Task: estimate the DFT-PBE result for YNiAl4 [Cmcm].
Answer: magnetic moment 0.00 μB/atom